a-Si3N4, reaction Si-N + HF → Si-F + H-N of one molecule with one Si-N bond, for cleavage of one 1.78 Å bond selected for a low transition-state energy, where the attacked Si has 4 N neighbors and the departing N has 3 Si neighbors, with angles of 116° and 125° to the bond at that N by PBE0-D3(BJ) on r2SCAN+rVV10 geometries (remark: a learned potential made the glass; the attacked bond doesn't fully break) => calculated electronic gap of the cell at k = 0 in the transition state (TS) 5.08 eV, calculated band gap Eg of the simulation cell (Γ point, product) 4.63 eV
hydrogenated amorphous silicon carbonitride (a-SiCN:H, 39 at.% H, Si36N22C28H54 cell), reaction Si-C + H2S → Si-SH + H-C of one molecule with one Si-C bond, site selected as typical, Si–C distance 1.9 Å, first shell of 1 N and 3 C for the attacked Si, 1 H and 3 Si for the leaving C, Si–C–neighbor angles 104°, 110°, 121° by PBE0-D3(BJ) on r2SCAN+rVV10 geometries (remark: the glass is a bond-switching model) => calculated band gap Eg at Γ of the pristine host (no molecule present) 5.46 eV, calculated zone-centre energy gap of the cell before the neighbouring molecule reacts 5.40 eV, calculated electronic gap of the cell at k = 0 in the transition state (TS) 5.18 eV, calculated band gap Eg of the simulation cell (Γ point, product) 4.82 eV
amorphous Si28B24N54C8H10 cell representing SiBCN with 8 at.% H, reaction Si-N + H2O → Si-OH + H-N of one molecule with one Si-N bond, single typical site: bond length 1.71 Å, Si under attack with 3 N and 1 C neighbors, departing N with 1 H and 2 Si neighbors at 114° and 128° to the bond by PBE0-D3(BJ) on r2SCAN+rVV10 geometries (remark: the glass is a bond-switching model; this glass's gap and easiest reactions may be those of defects; the attacked bond doesn't fully break) => calculated electronic gap of the cell at k = 0 in the transition state (TS) 3.85 eV, calculated band gap Eg of the simulation cell (Γ point, product) 3.80 eV
a-Y2Si2O7, reaction Si-O + H2O → Si-OH + H-O of one molecule with one Si-O bond, single typical site, bond length 1.66 Å, target Si coordination: 4 O, leaving O coordination: 1 Si and 2 Y, angles to the bond at O: 99°, 126° by PBE0-D3(BJ) on r2SCAN+rVV10 geometries (remark: a learned potential made the glass; a higher saddle may lie on the way) => calculated electronic gap of the cell at k = 0 in the transition state (TS) 6.68 eV
hydrogenated amorphous silicon nitride (SiN:H) with 20% H (modelled as Si44N62H26), reaction Si-N + HBr → Si-Br + H-N of one molecule with one Si-N bond, at one 1.79 Å bond picked for a low transition state, with the attacked Si bonded to 1 H and 3 N, and the leaving N to 1 H and 2 Si at angles of 119° and 126° to the bond by PBE0-D3(BJ) on r2SCAN+rVV10 geometries (remark: the glass is a bond-switching model) => calculated band gap Eg at Γ of the pristine host (no molecule present) 6.19 eV
amorphous SiO2 (OH/Si = 1/6, modeled as Si36O75H6), reaction Si-O + NH3 → Si-NH2 + H-O of one molecule with one Si-O bond, one representative site, d(Si–O) = 1.62 Å, ∠Si–O–Si = 137°, attacked Si bound to 4 O, leaving O to 2 Si by r2SCAN+rVV10 (remark: the glass is a bond-switching model) => calculated band gap Eg at Γ of the pristine host (no molecule present) 6.28 eV, calculated zone-centre energy gap of the cell before the neighbouring molecule reacts 4.77 eV, calculated electronic gap of the cell at k = 0 in the transition state (TS) 4.89 eV, calculated band gap Eg of the simulation cell (Γ point, product) 5.32 eV
amorphous Si40O40N18C10H14 cell representing SiOCN with 11 at.% H, reaction Si-N + H2O → Si-OH + H-N of one molecule with one Si-N bond, single site selected for low ETS, d(Si–N) = 1.68 Å, attacked Si bonded to 3 O + 1 N, leaving N to 1 H + 2 Si at θ = 118°, 125° from this bond by PBE0-D3(BJ) on r2SCAN+rVV10 geometries (remark: the glass is a bond-switching model) => calculated band gap Eg at Γ of the pristine host (no molecule present) 6.46 eV, calculated zone-centre energy gap of the cell before the neighbouring molecule reacts 6.51 eV
a-Al2SiO5, reaction Si-O + H2O → Si-OH + H-O of one molecule with one Si-O bond, single site chosen for a low-energy product: bond length 1.61 Å, Si under attack bound to 4 O, departing O bound to 1 Si and 1 Al with a bond angle of 113° by PBE0-D3(BJ) on r2SCAN+rVV10 geometries (remark: a learned potential made the glass; the highest of 2 saddles; a higher saddle may lie on the way) => calculated electronic gap of the cell at k = 0 in the transition state (TS) 6.53 eV
amorphous SiO_x network with stoichiometry x = 1.5 (represented by Si44O66), reaction Si-O + H2O → Si-OH + H-O of one molecule with one Si-O bond, one bond chosen for product stability, 1.63 Å long, coordination 4 O at the attacked Si and 2 Si at the leaving O, angle at that O 153° by PBE0-D3(BJ) on r2SCAN+rVV10 geometries (remark: the glass is a bond-switching model) => calculated band gap Eg at Γ of the pristine host (no molecule present) 4.65 eV, calculated zone-centre energy gap of the cell before the neighbouring molecule reacts 4.62 eV, calculated electronic gap of the cell at k = 0 in the transition state (TS) 4.61 eV, calculated band gap Eg of the simulation cell (Γ point, product) 4.63 eV
amorphous Hf2Si2O5N2, reaction Hf-N + H2O → Hf-OH + H-N of one molecule with one Hf-N bond, at one 2.08 Å bond picked as typical, with the attacked Hf bonded to 5 O and 2 N, and the leaving N to 1 Si and 2 Hf at angles of 106° and 122° to the bond by PBE0-D3(BJ) on r2SCAN+rVV10 geometries (remark: a learned potential made the glass; the attacked bond doesn't fully break) => calculated electronic gap of the cell at k = 0 in the transition state (TS) 4.96 eV, calculated band gap Eg of the simulation cell (Γ point, product) 5.05 eV
amorphous Ta3N5, reaction Ta-N + H2O → Ta-OH + H-N of one molecule with one Ta-N bond, at one 2.06 Å bond picked for a low transition state, with the attacked Ta bonded to 6 N, and the leaving N to 3 Ta at angles of 103° and 119° to the bond by PBE0-D3(BJ) on r2SCAN+rVV10 geometries (remark: a learned potential made the glass) => calculated band gap Eg at Γ of the pristine host (no molecule present) 3.05 eV, calculated zone-centre energy gap of the cell before the neighbouring molecule reacts 3.01 eV
amorphous hydrogenated silicon carbide (a-SiC:H) containing 42 at.% hydrogen (Si40C44H60 model), reaction Si-Si + HCl → Si-Cl + H-Si of one molecule with one Si-Si bond, one representative reaction site, Si(a)–Si(b) = 2.4 Å, attacked Si(a) bonded to 1 H, 1 C, 2 Si, leaving Si(b) bonded to 3 C, 1 Si, ∠Si(a)–Si(b)–X = 89°, 111°, 119° by PBE0-D3(BJ) on r2SCAN+rVV10 geometries (remark: the glass is a bond-switching model) => calculated band gap Eg at Γ of the pristine host (no molecule present) 4.57 eV, calculated zone-centre energy gap of the cell before the neighbouring molecule reacts 4.58 eV, calculated band gap Eg of the simulation cell (Γ point, product) 4.59 eV